Computed values

BiTeO (I4/mmm) | DFT-HSE06 | formation energy -0.59 eV/atom
Pb2SeS (P4mm) | r2SCAN+rVV10 | volume 27.7 Å³/atom